Simulation summary

Compound & Space group & Case & Theory & Remark & Result \\
\hline
bare Mo(110) & - & intact adsorbed SiH4, coverage 0.89 per nm² & r²SCAN on r²SCAN+rVV10 geometries & partly dissociated, with a bond stretched by over 18%; at best metastable, as a reacted form is lower & work function of the adsorbate-covered surface 4.51 eV \\
step WF$_{6}$* + Si* → WF$_{5}$* + SiF* on the Si-terminated (112) facet of the tetragonal phase of WSi$_{2}$ & - & - & r²SCAN+rVV10//rev-vdW-DF2 & the same calculation in rev-vdW-DF2 missed its lab check; DFT didn't follow the whole path & activation barrier with respect to the separately adsorbed reactants 1.36 eV \\
monoclinic hafnia & P2$_{1}$/c & interstitial hydrogen atom adjacent to an interstitial hydrogen atom, spin magnetic moments of 1 and 0 μB in charge states -1 and -2, respectively, metastable in charge state -2 & DD-r²SCAN & one charge is never the lowest (negative U); the pair isn't bound at some charges & (1−/2−) CTL above the VBM 4.29 eV; (1−/2−) CTL below the CBM 2.29 eV \\
pair of neutral Ni and Cs atoms in vacuum & - & lowest electronic state found, relative to the separated-atom limit & scalar-relativistic PBE0 & not checked against measurements & E$_{int}$ at R = 2.2 Å -0.114 eV \\
a single Mo adatom on Ta(110) with Zn in a quarter of its top layer & - & - & GGA-PBEsol & the same calculation in r2SCAN+rVV10 missed its lab check on metal adatoms; the added element's arrangement is assumed & adatom binding energy relative to the free atom (negative = bound) -5.749 eV \\
OH⁻ attack with Si–N bond breaking at the SiF$_{2}$-NH site of a SiF$_{2}$NH(SiH$_{2}$NH)$_{2}$ ring cluster representing silicon nitride in aqueous medium & - & 3 extra explicit H2O, [etchant] = 1 M, associative pathway & LC-ωPBE-D3(BJ)/SMD//B3LYP-D4 & this method missed its lab check & complexation free energy at 25 °C (reactant complex minus separated reactants) 34.1 kJ mol⁻¹; Gibbs free energy of the first transition state (Si-O bond formation) relative to the separated reactants at 25 °C 62.1 kJ mol⁻¹; Gibbs free energy at 25 °C of adduct intermediate Int1 referenced to the infinitely separated reactants -23.0 kJ mol⁻¹; Gibbs free energy of the second transition state (H transfer) relative to the separated reactants at 25 °C 13.8 kJ mol⁻¹; Gibbs free energy of the second intermediate (adduct) relative to the separated reactants at 25 °C 9.2 kJ mol⁻¹; relative Gibbs energy of the post-reaction complex (25 °C, separated reactants as zero) -71.0 kJ mol⁻¹ \\
In-Ga-Zn oxide (amorphous, 2:3:1 metal atomic ratio) & - & O atom (bonded to 2 In, 1 Ga and 1 Zn at 1.96 to 2.48 Å), pristine structure from quench run 2 & LAK on r²SCAN geometries & such values missed their lab check; a learned potential made the glass & ¹⁷O quadrupolar coupling constant C_Q 3.50 MHz \\
Ag(111)/w-GaN(0001)/Ag(111) capacitor in short circuit & - & 8 cation planes thick, fcc Ag strained to fit the film, abrupt single-domain model, at the interface that the polarization points away from & r²SCAN+rVV10 & not checked against measurements & number of contacts per unit area between film N and electrode Ag atoms 14.7 per nm²; d$_{min}$(N_film–Ag_electrode) 2.22 Å; mean contact distance d(N_film–Ag_electrode) 2.39 Å; number of contacts per unit area between film Ga and electrode Ag atoms 14.7 per nm²; d$_{min}$(Ga_film–Ag_electrode) 2.81 Å; mean contact distance d(Ga_film–Ag_electrode) 2.99 Å \\
pair of neutral He and Rb atoms in vacuum & - & for the lowest-energy unrestricted determinant found & scalar-relativistic r²SCAN & - & 2M_S at R = 0.3 Å 1; 2M_S at R = 0.35 Å 1; 2M_S at R = 0.4 Å 1; 2M_S at R = 0.45 Å 1; 2M_S at R = 0.5 Å 1; 2M_S at R = 0.6 Å 1 \\
gas-phase protolysis MoO2Cl2 + CH3CH(CH3)OH → MoO2(CH3CH(CH3)O)Cl + HCl & - & - & transition-state theory with Eckart tunneling on CCSD(T)//ωB97X-D3(BJ) & the same calculation in ωB97M-V missed its lab check on rates; its basis overbinds saddles with such heavy atoms, so the barrier is probably too low & log₁₀ of the rate coefficient in cm³ molecule⁻¹ s⁻¹ at 100 °C in the high-pressure limit -17.8; log₁₀ of the rate coefficient in cm³ molecule⁻¹ s⁻¹ at 200 °C in the high-pressure limit -17.3; log₁₀ of the rate coefficient in cm³ molecule⁻¹ s⁻¹ at 300 °C in the high-pressure limit -17.0; log₁₀ of the rate coefficient in cm³ molecule⁻¹ s⁻¹ at 400 °C in the high-pressure limit -16.8 \\
substrate-free Hf$_{0.5}$Zr$_{0.5}$O$_{2}$ film 5 cation layers thick, cut parallel to the (011) plane of the antipolar Pbca crystal & - & indexed with a = 10.0 Å, b = 5.2 Å, c = 5.1 Å, alternating Hf/Zr layers, no adsorbates & one-shot HSE06 on r²SCAN+rVV10 orbitals and geometries & not checked against measurements; it may have no barrier to the lower form; only metastable; the k-mesh can miss a band edge & electron affinity (EA) from the bulk conduction band minimum, higher-vacuum-level face 2.18 eV; EA (bulk band edge, lower-vacuum-level surface) 1.61 eV \\
zinc-blende GaP & F-43m & Ta on Ga's site, neutral, 2 unpaired electrons, 1e20 defects/cm³ & HSE06 (partly with r²SCAN force constants) + T-matrix and Boltzmann transport & the same calculation in r2SCAN missed its lab check; leaves out scattering by the defect's spin or reorientation; from a small supercell, whose images affect the defect strongly & mean phonon-defect scattering rate τ⁻¹ at 0.5 THz from the mass perturbation V$_{M}$ alone 0.024 ns⁻¹; mean phonon-defect scattering rate τ⁻¹ at 1 THz from the mass perturbation V$_{M}$ alone 0.54 ns⁻¹; mean phonon-defect scattering rate τ⁻¹ at 1.5 THz from the mass perturbation V$_{M}$ alone 5.6 ns⁻¹; mean phonon-defect scattering rate τ⁻¹ at 2 THz from the mass perturbation V$_{M}$ alone 79 ns⁻¹; mean phonon-defect scattering rate τ⁻¹ at 3 THz from the mass perturbation V$_{M}$ alone 42 ns⁻¹ \\
second transition state in the aqueous cleavage of the Si-O bond of Si(OH)3-OGa(OH)2(H2O) (a cluster model of a silicate of Ga) by OH⁻ & - & 3 further explicit waters, etchant at 1 mol/L, associative path; at this point: Si-O breaks & ωB97M-V/SMD//B3LYP-D4 & - & Wiberg bond index (WBI) for the Si-O bond to the departing group 0.23; IAO charge on the central Si atom 1.89 e; IAO partial charge of the leaving oxygen atom -0.87 e \\
isolated Ni adatom on an unsupported InSe monolayer & - & - & HSE & the same atoms are lower as another defect; not checked against measurements & binding energy of the free neutral atom to the sheet (positive if bound) 1.44 eV \\
surface reaction CoH(PF$_{3}$)$_{2}$_ads → CoH(PF$_{3}$)_ads + PF$_{3}$_ads on CoSi$_{2}$(111), Si termination & - & - & optB88-vdW//rev-vdW-DF2 & this method puts whole depositions too far uphill & surface reaction energy ΔE, each adsorbate in its own cell -0.82 eV \\
W & Im-3m & Au on W's site at the coherent twin boundary on (112) & PBEsol on r²SCAN geometries & not checked against measurements & segregation energy at the site closest to the fault plane (negative = bound) -0.462 eV; E$_{seg}$ at the most stable site near the fault, negative for binding -0.726 eV \\